At the one-shot HSE06 on r2SCAN+rVV10 orbitals and geometries level, a free-standing (100) film of 6 cation layers cut from monoclinic (P21/c) HfO2 (at +1.5% biaxial strain, bare) (remark: not checked against measurements) shows a surface energy per unit area (mean of both faces, relative to the equally strained crystal) of 1.77 J/m2, a relative energy (unstrained monoclinic P21/c bulk taken as zero) of 534.7 meV per cation and a bulk energy difference ΔE (equally strained parent crystal minus unstrained monoclinic P21/c) of 18.2 meV per cation.
According to HSE06 on r2SCAN+rVV10 geometries, a free-standing (101) film of 6 cation layers cut from polar orthorhombic (Pca21) ZrO2 (polar axis c, with 1 × (F⁻ added on the positive face and O replaced by F on the negative face) per 37 Å² cell) (remark: not checked against measurements) has a surface energy per unit area (mean of both faces, relative to the crystal and free HF and H2O at 0 K) of 0.92 J/m2, an excess energy over the bulk monoclinic (P21/c) polymorph and free HF and H2O molecules at 0 K of 419.1 meV per cation, a ΔE_bulk of the parent phase relative to the m-phase (P21/c) of 62.7 meV per cation, a reaction energy ΔEr of the bare film with HF, releasing H2O, per pair of charges placed on the faces (negative if exothermic) of -3.537 eV, a vacuum level offset ΔE_vac (positive polar face minus negative polar face) of -0.80 eV and an ionization energy shift with respect to the bare film (referenced to the bulk band edge, average of both faces) of 0.78 eV.